Simulation summary

1. cubic Na2SiH6 in Fm-3m: DFT (r2SCAN) closest Si–H contact distance 1.60 angstrom, closest Na–H contact distance 2.50 angstrom
2. orthorhombic BaAgAuSe2 in Cmme: r2SCAN+rVV10 closest Au–Se contact distance 2.45 angstrom, closest Ag–Se contact distance 2.82 angstrom, closest Ba–Se contact distance 3.31 angstrom
3. monoclinic LiCe2TiO6 in P21/c: r2SCAN+U closest Ti–O contact distance 1.95 angstrom, closest Li–O contact distance 2.10 angstrom, closest Ce–O contact distance 2.27 angstrom
4. K2ZnCl4 in Pnma: r2SCAN+rVV10 closest Zn–Cl contact distance 2.23 angstrom, closest K–Cl contact distance 3.08 angstrom
5. cubic TaFe4Pd in F-43m: DFT (r2SCAN) shortest Fe–Fe distance 2.38 angstrom, closest Fe–Pd contact distance 2.82 angstrom, closest Ta–Fe contact distance 2.82 angstrom
6. Sr8In2Ga in C2/m: DFT (r2SCAN) closest Sr–Ga contact distance 3.36 angstrom, closest Sr–In contact distance 3.37 angstrom
7. rhombohedral Tb6TcO12 in R-3: DFT (r2SCAN) closest Tc–O contact distance 1.94 angstrom, closest Tb–O contact distance 2.20 angstrom
8. CrTi3Te8 in R-3m: r2SCAN+rVV10 closest Cr–Te contact distance 2.73 angstrom, closest Ti–Te contact distance 2.76 angstrom